DFT results

formula  space group  system  theory  remark  E_form [eV]
Co2 Fe3 Ni6 Pt1  Pmm2, orthorhombic  neutral Fe antisite on the Pt site, vs. pure elements, 48 atoms/cell  r2SCAN+rVV10  doubtful: it includes the strain energy of another functional's geometry  0.72
Al2 Cd1 Te4  P-42m, tetragonal  neutral He interstitial, vs. pure elements, 28 atoms/cell  DFT-LDA  doubtful: it includes the strain energy of another functional's geometry  0.30
O6 Sn2 Zr1  P-31m, trigonal  neutral missing Sn atom, vs. pure elements, 27 atoms/cell  MACE-MPA-0 (machine-learned potential)  -  9.97
VWMoRu  F-43m  neutral W vacancy, 32-atom cell, from the pure elements  DFT (PBEsol)  -  1.59
BaMg4Ge2Si  P4/mmm  neutral Ge interstitial, 32-atom cell, from the pure elements  r2SCAN+SOC  -  1.43
Al4 In2 P5 Sb1  Cm, monoclinic  neutral missing Al atom (site 2 of 4), vs. pure elements, 36 atoms/cell  HSE06 hybrid DFT  doubtful: it includes the strain energy of another functional's geometry  4.70
FePd9Sn2  P4/mmm  neutral Pd-on-Sn antisite, 24-atom cell, from the pure elements  MACE-MPA-0 (machine-learned potential)  -  1.91
Al1 C2 Cs1 O6  R-3, rhombohedral  neutral native Al interstitial, vs. pure elements, 40 atoms/cell  HSE06 hybrid DFT  -  3.09
Ga3 Y1  Pm-3m, cubic  neutral Ga antisite on the Y site, Y-rich case, periodic cell with 32 atoms  DFT-LDA  doubtful: it includes the strain energy of another functional's geometry  4.28
Ca6 Sn1 Zn5  Immm, orthorhombic  neutral C interstitial, vs. pure elements, 24 atoms/cell  DFT-LDA  doubtful: it includes the strain energy of another functional's geometry  1.21
La2Au4AgGe3  P-4m2  neutral Au vacancy (site 3 of 3), 30-atom cell, from the pure elements  HSE06 hybrid DFT  doubtful: it includes the strain energy of another functional's geometry  0.30
Ta4MoCr  P4/mmm  neutral Ta-on-Mo antisite, 24-atom cell, from the pure elements  DFT (PBEsol)  -  0.71